Calculated properties

## Y2Ni3GaSi4 [P-4m2]
r2SCAN results
bulk modulus B: 138 GPa

## AlGe6Pr2 [C2/m]
r2SCAN results
bulk modulus B: 78 GPa

## In3O7Sb [Cmcm]
r2SCAN results
bulk modulus B: 181 GPa

## AsBa2GeSb [P21/m]
r2SCAN+rVV10 results
bulk modulus B: 26 GPa

## BaEuNaO9Si3 [P212121]
r2SCAN results
bulk modulus B: 77 GPa

## TlNO3-III [Pnma]
r2SCAN results
bulk modulus B: 29 GPa
measured: bulk modulus = 23.5 GPa

## Ca3AgZn3 [C2/m]
r2SCAN results
bulk modulus B: 42 GPa

## BaO4Pd3 [Pm-3n]
r2SCAN results
bulk modulus B: 159 GPa

## ScCuIn2 [I4/mmm]
r2SCAN results
bulk modulus B: 81 GPa

## BaGeZn [P63/mmc]
r2SCAN results
bulk modulus B: 46 GPa

## Sr2GaSi [P21/m]
r2SCAN results
bulk modulus B: 40 GPa

## CaGe2RhY [C2/m]
r2SCAN results
bulk modulus B: 84 GPa

## ordered Cu2In0.5Ga0.5 [F-43m]
r2SCAN results
bulk modulus B: 122 GPa

## (H3O)Br·H2O [P21/c]
r2SCAN+rVV10 results
bulk modulus B: 17 GPa

## AsO4Rb3 [Pnma]
r2SCAN results
bulk modulus B: 35 GPa

## Ca2Pt4Ga3As [P-4m2]
r2SCAN results
bulk modulus B: 119 GPa